First-principles data

- GaAl₂As₃, slab cut parallel to the (100) plane, about 10 Å thick ({110} on the underlying cubic axes), with Sb for the outermost As: PBEsol electron affinity (EA) 4.39 eV
- Cd2ZnTe3 (space group P3m1), (11-20) surface, 9.2 Å film: PBE electron affinity (EA) 3.84 eV
- LaSi₂NbO₈ (space group I-4m2, tetragonal), (100) surface plane, 6.9 Å film: PBE electron affinity (EA) 4.64 eV
- HgTe (space group F-43m), (110) surface, 9.2 Å film: PBE electron affinity (EA) 3.77 eV; vs observed: HgTe (F-43m): electron affinity 5.5 eV
- magnesium metasilicate, slab cut parallel to the (100) plane, about 10 Å thick (on the ordered crystal's own axes): PBEsol electron affinity (EA) 3.34 eV
- MgCd₂Zn₃O₆ (space group P31m, trigonal), (10-10) surface plane, 10.2 Å film: r2SCAN+D4 electron affinity (EA) 4.35 eV
- wurtzite aluminum nitride (space group P6₃mc, hexagonal), (11-20) surface plane, 9.3 Å film: LDA electron affinity (EA) 2.98 eV; vs observed: AlN (wurtzite, P63mc): electron affinity 1.9 eV (298 K)
- InGaAlAs₃ (space group Cm, monoclinic), (010) surface plane, 8.3 Å film: PBE+D3 electron affinity (EA) 3.70 eV
- PbSnTe₂ (space group P4/mmm, tetragonal), (110) surface plane, 13.0 Å film: PBE electron affinity (EA) 3.54 eV
- ordered Mg₀.₅Cd₀.₅Cl₂, two-dimensional structure: revPBE+D3 electron affinity (EA) 3.29 eV
- tetragonal hafnium oxide, (100) surface plane, 5.4 Å film: optB88-vdW electron affinity (EA) 2.35 eV; vs observed: HfO2 (phase not stated): electron affinity 2.5 eV
- KI (space group Fm-3m), (001) surface, 7.0 Å film: HSE06@PBE electron affinity (EA) 1.47 eV; vs observed: KI (Fm-3m): electron affinity 1.2 eV
- ordered HfSSe₀.₅Te₀.₅, two-dimensional structure: PBEsol electron affinity (EA) 4.92 eV
- ZrSn₂S₆, two-dimensional structure: PBE0@PBE electron affinity (EA) 4.88 eV
- CdI2-type tin diselenide, two-dimensional structure, 3 layers: PBEsol+D3 electron affinity (EA) 5.25 eV; vs observed: SnSe2 (P-3m1): electron affinity 5.18 eV (n-type)
- zinc blende Si₀.₅Ge₀.₅ (space group F-43m, cubic), (110) surface plane, 7.9 Å film, hydrogen-capped: vdW-DF-cx electron affinity (EA) 3.28 eV
- chalcopyrite AgInSe2 (space group I-42d), (110) surface, 12.9 Å film: PBEsol electron affinity (EA) 4.78 eV
- rock-salt BaS (space group Fm-3m), (110) surface, 11.2 Å film: PBEsol electron affinity (EA) 2.20 eV; vs observed: BaS (cubic, Fm-3m): electron affinity 0.84 eV (800 K)
- Ga₃Se₂S (space group Cm, monoclinic), two-dimensional structure, 2 layers: PBEsol+D3(BJ) (remark: doubtful) electron affinity (EA) 4.24 eV
- ordered CuIn₀.₅Al₀.₅O₂ (space group P-3m1, trigonal), (11-20) surface plane, 7.8 Å film: PBE+U+D3(BJ) electron affinity (EA) 4.27 eV
- WZ indium phosphide, (10-10) surface plane, 7.3 Å film: PBE electron affinity (EA) 4.04 eV; vs observed: InP (zinc blende, F-43m): electron affinity 4.38 eV (300 K)
- LiSbO₂ (space group P4mm, tetragonal), two-dimensional structure, 1 layer: r2SCAN+rVV10 (remark: doubtful) electron affinity (EA) 2.66 eV
- MgSn₂O₃ (space group P2₁/m, monoclinic), (010) surface plane, 4.0 Å film: PBE electron affinity (EA) 2.40 eV
- A-type scandium oxide, (0001) surface plane, 5.6 Å film: PBE electron affinity (EA) 3.12 eV